Calculated properties

Within PET-OMAD-S (machine-learned potential), La3In2Ga (P-3m1, trigonal) (uniaxial [11-20] strain of +0.75%) (remark: doubtful: this method may have relaxed the cell to another structure than the given one) is found to have an E_strained − E_unstrained of -2.531 meV atom⁻¹ and a uniaxial tensile stress (negative in compression) of -2.020 GPa.

Within SevenNet-l3i5 (machine-learned potential), BaAu4ZnIn (I-4m2, tetragonal) is found to have an E_form of -0.43 eV atom⁻¹.

PdPtGe2S4Se2 (Cm, monoclinic) was studied in HSE06 hybrid DFT, where its theoretical band gap equals 2.02 eV.

PtPd2Cd (P4/mmm, tetragonal) was studied in rev-vdW-DF2, where its stiffness matrix element C13 equals 154.8 GPa, its stiffness matrix element C33 equals 189.6 GPa, its stiffness matrix element C44 equals 77.80 GPa, its ν_H equals 0.379, its longitudinal acoustic velocity (polycrystalline average) equals 4.080 km s⁻¹ and its speed of sound (shear waves, polycrystal) equals 1.802 km s⁻¹.

Sr2K2NiO2S2 (I4/mmm, tetragonal) (keeping the Sr2K2NiO2Se2 lattice) was studied in HSE06 hybrid DFT, where its net magnetic moment μ equals 0.22 μ_B/atom.

In2AlBi3 (Cm, monoclinic) (keeping the In2AlSb3 lattice) was studied in HSE06 hybrid DFT, where its theoretical band gap equals 0.00 eV.

zinc-blende cadmium(II) selenide (F-43m, cubic) was studied in revM06, where its theoretical band gap equals 2.82 eV. Experiment gives it a band gap of 1.7 eV (sphalerite, 300 K, direct).

MgCdCu4O6 (Pmm2, orthorhombic) was studied in rMS-RPBEl, where its mean atomic volume equals 11.4 A^3/atom.

PtPd2 (P-3m1, trigonal) (+3% (0001) biaxial strain) was studied in r2SCAN meta-GGA, where its lowest zone-centre optic mode frequency (negative when imaginary) equals 86.38 cm^-1.

CoPd3 (P4/mmm, tetragonal) (-2% (001) biaxial strain) was studied in DFT-LDA, where its density of states within about 0.2 eV of the Fermi energy equals 0.989 states/eV per atom, its mean carrier speed at the Fermi energy equals 3.770 10⁵ m/s, its near-E_F spin polarization equals -41.91 %, its maximum site-projected spin moment equals 1.880 Bohr magnetons, its E_strained − E_unstrained equals 8.863 meV atom⁻¹ and its avg. in-plane stress (+ = tension) equals -5.891 GPa. In the lab, unstrained CoPd3 (phase not stated) shows an ordered moment of 1.92 μB (for Co, neutron diffraction).

Within r2SCAN meta-GGA, Mo2InGaO6 (Pm) is found to have a density of states within about 0.2 eV of the Fermi energy of 0.088 states/eV per atom and a maximum site-projected spin moment of 1.322 Bohr magnetons.

Within r2SCAN meta-GGA, AuInTe4 (C2/m, monoclinic) is found to have a mean atomic volume of 30.1 A^3/atom.

Within r2SCAN+SOC, AgGaSiSe4 (I-4, tetragonal) (keeping the AgInSiSe4 lattice) is found to have a theoretical band gap of 1.85 eV. When unstrained AgGaSiSe4 (orthorhombic) is measured, the band gap is 2.42 eV (100 K).

Within DFT-LDA, RbRhF6 (R-3m, rhombohedral) is found to have a mean atomic volume of 14.2 A^3/atom.

Within DFT (PBEsol), Mn2GaB6 (R-3m, rhombohedral) is found to have a density of states within about 0.2 eV of the Fermi energy of 0.386 states/eV per atom, a near-E_F spin polarization of 45.88 %, a Hill shear modulus of 89.63 GPa, an E_Hill of 235.1 GPa, a stiffness matrix element C11 of 469.1 GPa and a stiffness matrix element C12 of 177.6 GPa.

Within r2SCAN meta-GGA, Zn2Si2PAs3 (C2, monoclinic) (+3% (001) biaxial strain) is found to have a maximum distance from P to its first-shell neighbors of 2.398 Å and a lattice strain perpendicular to the (001) planes of -1.939 %.

Within rVV10, LiYCl4 (C2/m) (+2% uniaxial strain along [010], other dimensions held) is found to have an E_strained − E_unstrained of 1.686 meV atom⁻¹ and a uniaxial tensile stress (negative in compression) of 1.067 GPa.

Within PBEsol+D3, c-boron nitride (uniaxial [001] strain of +3.6%) is found to have an E_strained − E_unstrained of 17.55 meV atom⁻¹ and a uniaxial tensile stress (negative in compression) of 26.87 GPa.

Lu2CuAu (Fm-3m, cubic) was studied in HSE06 hybrid DFT, where its E_form equals -0.59 eV atom⁻¹.

PtPdIn (C2/m, monoclinic) (+5.4% [010]/[001] shear strain) was studied in DFT (PBEsol), where its lowest zone-centre optic mode frequency (negative when imaginary) equals 72.75 cm^-1.

V4AgAlC2 (P-6m2, hexagonal) was studied in optB86b-vdW, where its mean atomic volume equals 12.2 A^3/atom.

Within SG4, Li2ZnCl4 (lithium zinc chloride) (P-42m, tetragonal) is found to have a static relative permittivity of 4.9.

Within r2SCAN meta-GGA, BaPtTe (P63/mmc, hexagonal) is found to have a cell parameter a of 4.666 Å, a c of 9.290 Å, a density of 8.723 g/cm^3 and an average nearest-neighbour interatomic distance of 2.981 Å.

Pd2AuSn2 (P3m1, trigonal) was studied in DFT (PBEsol), where its mean atomic volume equals 19.2 A^3/atom.

Cs2RbSbF6 (R3, rhombohedral) was studied in DFT (PBEsol), where its mean atomic volume equals 22.1 A^3/atom.

Within rVV10, Hf2SnSe4Te2 (P3m1, trigonal) is found to have a stiffness matrix element C33 of 38.33 GPa, a stiffness matrix element C44 of 6.46 GPa and a ν_H of 0.295.

Within DFT (PBEsol), Al5P3BiSb (R3m, rhombohedral) (+5.4% [1-100]/[0001] shear strain) (remark: without LO-TO splitting) is found to have an ω_max(Γ) of 432 cm^-1.

Within DFT (PBEsol), Zr4CN3 (Cmmm, orthorhombic) is found to have a density of states within about 0.2 eV of the Fermi energy of 0.296 states/eV per atom.

AgAlS2 (R-3m) was studied in HSE06 hybrid DFT, where its density equals 4.189 g/cm^3, its average nearest-neighbour interatomic distance equals 2.374 Å, its cell parameter a equals 3.538 Å, its c equals 21.83 Å and its average of the 4 shortest interatomic distances from the S site equals 2.397 Å. Experimentally, AgAlS2 (chalcopyrite, I-42d) has a density of 3.94 g/cm³.

Within GAM, Al3Y2GaN6 (P-6m2, hexagonal) is found to have an electron effective mass m* of 0.20 m_0.

Within HSE06 hybrid DFT, HfGa2 (Cmcm, orthorhombic) is found to have an E_form of -0.42 eV atom⁻¹.

TiNi4Au (F-43m, cubic) was studied in r2SCAN-L, where its density of states within about 0.2 eV of the Fermi energy equals 0.661 states/eV per atom.